| Compound | Case | Theory | Remark | Stable charge with the Fermi level at the VBM of Si0.5Ge0.5 [e] | Stable charge with the Fermi level at the CBM of Si0.5Ge0.5 [e] |
|---|---|---|---|---|---|
| a Si vacancy with added 3 H near the interface of pseudomorphic Si0.5Ge0.5 on Si(001) | 3.4 Å into the Si from interface 1 | HSE06 | one site in one model; shallow levels aren't counted | 0.00 | -1 |